Computed values

When Hf3Ta2NbC6 in P-3m1, #164 is calculated with PET-OMAD-S (machine-learned potential), the Voigt–Reuss–Hill shear modulus is 166.7 GPa, the Young's modulus (Voigt–Reuss–Hill average) is 412.9 GPa, the c11 is 473.7 GPa, the c12 is 140.4 GPa, the c13 is 175.5 GPa and the c33 is 437.9 GPa. When HfTiHg in P4/nmm, #129 is calculated with vdW-DF-cx, the DOS within ~0.2 eV of EF is 1.071 states/eV per atom.